Computed values

crystal, space group, system, functional, remark, result, observed
NaBiO3, R-3c, -, r2SCAN meta-GGA, -, effective mass of electrons 0.69 m0, -
Ni2GeSi, Pmc21, "(010) slab, 16.8 Å thick film", GGA-PBE, doubtful: it includes the strain energy of another functional's geometry, specific surface energy 2.0 J/m2, -
MgLuLi2, Fm-3m, -, GGA-PBE, -, average volume per atom 22 A^3/atom, -
Ga3PAs2, P3m1, "neutral As self-interstitial (As(i)), pure-element reservoirs, 36-atom supercell", GGA-PBE, -, formation energy E_f 3.0 eV, -
hafnium(IV) selenide, -, nanosheet, GGA-PBEsol, -, ionization potential (IP) 5.6 eV, -
InGa4Sb5, Cm, "Al on the Ga site (Al(Ga)) (site 2 of 4), site fraction 1/12", PBEsol+D3(BJ), doubtful: it includes the strain energy of another functional's geometry, substitutional energy 0.1 eV, -
Ti2VCN2, P-3m1, "(10-10) slab, 10.4 Å thick film", DFT-LDA, doubtful, E_vac − EF 4.1 eV, -
BaHfTe3, Pnma, -, GGA-PBEsol, -, frequency of the lowest Γ-point optical mode (negative values denote imaginary frequencies) -40.92 1/cm, -
MnCoPd2, Pmmm, "(110) surface, 8.9 Å film", GGA-PBE, -, average nearest-neighbor distance ⟨dNN⟩ 2.571 Å; film thickness t from the outermost nuclear positions 6.784 Å; minimum atomic pair distance r_min 2.421 Å, -
zinc-blende aluminum monophosphide, -, -, GGA-PBE, -, a-axis length 5.505 Å; theoretical density 2.307 g/cm3; average nearest-neighbor distance ⟨dNN⟩ 2.384 Å; mean P–neighbor distance (4 nearest neighbors) 2.384 Å, "a = 5.467 Å (300 K), density 2.424 g/cm³"
fcc metallic rhodium, -, "(001) slab, 17.2 Å thick film", WC, -, E_vac − EF 5.2 eV, Rh (Fm-3m): work function 4.65 eV
Sr5CdO6, Pmmm, "neutral Sr vacancy (V(Sr)) (site 1 of 3), pure-element reservoirs, 24-atom supercell", GGA-PBEsol, -, formation energy E_f 8.2 eV, -
dimagnesium plumbide, P-3m1, "neutral Mg self-interstitial (Mg(i)), supercell size: 27 atoms", GGA-PBEsol, -, density of states N(E) averaged over approximately EF ± 0.4 eV 0.408 states/eV per atom, -
Sn2SiGe3, P3m1, "neutral Si-on-Sn antisite defect (Si(Sn)) (site 1 of 4), pure-element reservoirs, 36-atom supercell", GGA-PBEsol, doubtful, formation energy E_f -0.1 eV, -
InGaAlP3, Imm2, -, GGA-PBEsol, -, "calculated direct gap Eg,dir 1.422 eV", -
Li2ScInO4, I-4m2, -, SevenNet-0 (machine-learned potential), -, bulk elastic modulus 96 GPa, -
InBi, P4/nmm, -, GGA-PBEsol, doubtful, density of states N(E) averaged over approximately EF ± 0.2 eV 0.290 states/eV per atom, -
In3Ga5Al2Sb10, Pm, -, r2SCAN meta-GGA, -, formation energy from the elements -0.2 eV/atom, -
Co3Ir, Pm-3m, -, r2SCAN meta-GGA, doubtful: it includes the strain energy of another functional's geometry, enthalpy of mixing ΔH_mix with respect to pure Fm-3m iridium and Fm-3m cobalt 60.51 meV per atom, -
PtPdSi2, Pmc21, "(010) surface, 12.0 Å film", GGA-PBEsol, -, E_vac − EF 4.8 eV, -
ZrTiCl8, P2, -, DFT-LDA, -, effective mass of electrons 4.31 m0, -
SnSi4C5, R3m, -, HSE06 hybrid DFT, -, calculated widest DOS gap near the Fermi level EF 1.562 eV; calculated HOMO-LUMO gap 1.562 eV, -
BiScSTe2, -, "Zn on the Sc site (Zn(Sc)) in a sheet, 25% Zn substitution", HSE03, doubtful, E_vac − EF 6.1 eV, -
Tl2PbSnTe4, -, "(100) surface slab, ~7 Å thick ({0001} of the parent hexagonal lattice), outermost Tl replaced by Cs", GGA-PBEsol, -, E_vac − EF 1.6 eV, -